DFT (r2SCAN) run on interfacial Pt_Mo in MoSi2(110)/Si(001), sheet concentration of 1.12×10¹⁴ atoms/cm² (remark: another sort of site lies lower; an idealized interface; this method failed its lab check) finished: energy relative to the main interface site (in place of Si, in the interior of Si) = 1.20 eV, energy relative to the main interface site (in place of Si, in the first atomic layer of Si) = -0.88 eV, energy relative to the main interface site (in place of Mo, in the second atomic layer of MoSi2) = 0.00 eV, energy relative to the main interface site (in place of Mo, in the interior of MoSi2) = 1.72 eV
r2SCAN+rVV10 run on Ibam SiSe2(010) on I4mm Pb2ZrTiO6(110) [perovskite (100)] finished: work of separation = 0.40 J/m², shortest distance across = 3.00 Å, interface dipole = -0.71 eV
r2SCAN with HSE06 band edges run on a-ZrO2 with a crystalline Nb3YN4 metal gate, interfacial oxygen 7 nm⁻² (remark: a learned potential made the glass; doubtful) finished: hole barrier = 3.243 eV
r2SCAN+rVV10 with HSE06 band edges run on Fm-3m ThN(110)/Imma Zn2SnO4(100) [spinel (110)] interface (remark: this method failed a lab check: a barrier's change between two metals on one substrate) finished: electron barrier = -0.63 eV, hole barrier = 3.45 eV
r2SCAN+rVV10 run on MoSeS/ZrSe2 vdW heterojunction finished: binding energy = 15.64 meV/Å², spacing = 3.361 Å, interface dipole = -0.018 eV
r2SCAN+rVV10 run on Amm2 BaTiO3(010) on a F-43m GaP(110) substrate finished: work of separation = 1.29 J/m², shortest distance across = 1.97 Å, interface dipole = -1.81 eV
DFT (r2SCAN) run on Lu3Si5/Si(100) interface, with Pt segregation finished: interface energy = 0.32 J/m²
DFT (r2SCAN) run on a-HfO2 with a crystalline NbZrC2 metal gate, interfacial oxygen 4.5 nm⁻² (remark: a learned potential made the glass; this method failed its lab check) finished: effective work function = 3.702 eV
r2SCAN+rVV10 run on P42/mnm IrO2(110) on Pc Ag2ZnSiS4(010) (remark: this method failed a lab check: work of separation) finished: work of separation = 1.56 J/m²
r2SCAN+rVV10 with HSE06 band edges run on F-43m InP(110) grown on I-42d CuAlTe2(110) (remark: this method missed its lab check) finished: conduction offset (film less substrate) = -1.14 eV
r2SCAN+rVV10 with HSE06 band edges run on Fm-3m TaN(100)/Ia-3 Lu2O3(100) interface (remark: this method failed a lab check: a barrier's change between two metals on one substrate) finished: electron barrier = 1.68 eV, hole barrier = 4.03 eV
DFT (r2SCAN) run on Mg in place of Ge or Si at the interface of Si0.5Ge0.5 on Si(111), 1.95×10¹⁴ per cm² (remark: the alloy is an ordered stand-in) finished: energy relative to the main interface site (in place of Si, in the interior of Si) = 0.49 eV, energy relative to the main interface site (in place of Si, in the sixth atomic layer of Si) = 0.49 eV, energy relative to the main interface site (in place of Si, in the third atomic layer of Si) = 0.47 eV, energy relative to the main interface site (in place of Si, in the first atomic layer of Si) = 0.33 eV, energy relative to the main interface site (in place of Ge, in the first atomic layer of Si0.5Ge0.5) = 0.05 eV, energy relative to the main interface site (in place of Si, in the first atomic layer of Si0.5Ge0.5) = 0.01 eV
r2SCAN+rVV10 run on Re(0001) bonded to wolframite-structured InTaO4(−111) finished: spacing = 1.78 Å
r2SCAN+rVV10 run on Fm-3m Mg2Ge(110) on Pnma Sr2Si(100) finished: work of separation = 1.09 J/m², shortest distance across = 2.56 Å, interface dipole = 1.60 eV
HSE06 + SOC run on ZnMgSe (75% Zn)/ZnSTe (43.75% Te) heterojunction (substrate: GaAs(001)) finished: electron barrier from the first layer into the second = 0.300 eV, hole barrier from the first layer into the second = -0.644 eV, theoretical first layer's gap = 2.543 eV, theoretical second layer's gap = 2.200 eV
r2SCAN with HSE06 band edges run on PbPd on amorphous ZrO2 (remark: a learned potential made the glass; doubtful) finished: hole barrier = 3.71 eV
r2SCAN with HSE06 band edges run on a-HfO2 with an Al3Cd metal gate (remark: a learned potential made the glass; doubtful) finished: hole barrier = 4.411 eV
DFT (r2SCAN) run on CoSi2/AlGaSb2(001) interface finished: interface energy = 1.53 J/m²
r2SCAN+rVV10 run on Pm-3m HoMg(100) on a P6_3/mmc MoS2(0001) substrate (remark: this method failed a lab check: work of separation) finished: work of separation = 1.82 J/m²
r2SCAN+rVV10 run on Fm-3m Cu(100) on a Fd-3m CoAl2O4(100) substrate finished: shortest distance across = 1.96 Å, interface dipole = -0.93 eV
DFT (r2SCAN) run on LaB6/Ga2AsP(110) interface finished: interface energy = 1.40 J/m²
r2SCAN+rVV10 run on P2_1/m HfSe3(001) on a R-3m B6O(01-12) substrate finished: work of separation = 1.23 J/m², shortest distance across = 2.09 Å, interface dipole = -0.02 eV
HSE06 + SOC run on AlAsP (6.25% P)/AlAsP (31.25% P) heterojunction (substrate: GaAs(001)) finished: electron barrier from the first layer into the second = -0.138 eV, hole barrier from the first layer into the second = 0.081 eV, theoretical first layer's gap = 1.987 eV, theoretical second layer's gap = 1.930 eV
DFT (r2SCAN) run on substitutional Sn impurity (Al or Ga site) at the Al0.25Ga0.75N/GaN(0001) interface, sheet concentration of 2.85×10¹⁴ atoms/cm² finished: energy relative to the main interface site (in place of Ga, in the interior of Al0.25Ga0.75N) = 0.06 eV
HSE06 with r2SCAN's spin-orbit shift run on WSSe/Mo0.5W0.5S2 vdW heterojunction finished: theoretical lower sheet's gap = 2.051 eV, theoretical upper sheet's gap = 1.904 eV
r2SCAN+rVV10 run on I-42d CuGaSe2(101) on an I-42d MgGeP2(101) substrate, lattice match 2 finished: work of separation = 0.76 J/m², shortest distance across = 2.19 Å, interface dipole = 0.09 eV
dielectric-dependent PBE0 run on amorphous Ga1O1.29N0.14 on monolayer WS2 (remark: a learned potential made the glass; this method failed its lab check) finished: theoretical insulator gap = 4.289 eV
DFT (r2SCAN) run on Ru/CdSe(0001) interface finished: interface energy = 1.49 J/m²
r2SCAN+rVV10 run on single-layer WSi2N4 contacted by Ir(111) finished: unrelaxed work of separation = 0.501 J/m², spacing = 3.27 Å, work function of the contact = 5.589 eV, change of vacuum level on adding the sheet = -0.926 eV
r2SCAN+rVV10 with HSE06 band edges run on Pm-3m NiAl(110) on Cmcm Ta3N5(001) (remark: this method failed a lab check: a barrier's change between two metals on one substrate) finished: electron barrier = 0.47 eV, hole barrier = 1.76 eV
HSE06 + SOC run on Cd0.75Mg0.25Se0.6875Te0.3125/GaSb heterojunction (substrate: GaSb(110)) (remark: this method failed a lab check: barrier for electrons) finished: electron barrier from the first layer into the second = 0.295 eV
DFT (r2SCAN) run on tin occupying Ge or Si lattice sites at the interface of Si0.75Ge0.25 on (110)-oriented silicon, sheet concentration of 1.19×10¹⁴ atoms/cm² (remark: the alloy is an ordered stand-in) finished: energy relative to the main interface site (in place of Si, in the interior of Si) = 0.02 eV, energy relative to the main interface site (in place of Si, in the fifth atomic layer of Si) = 0.02 eV, energy relative to the main interface site (in place of Si, in the third atomic layer of Si) = 0.01 eV, energy relative to the main interface site (in place of Si, in the second atomic layer of Si) = 0.01 eV, energy relative to the main interface site (in place of Si, in the first atomic layer of Si) = 0.00 eV, energy relative to the main interface site (in place of Si, in the first atomic layer of Si0.75Ge0.25) = 0.01 eV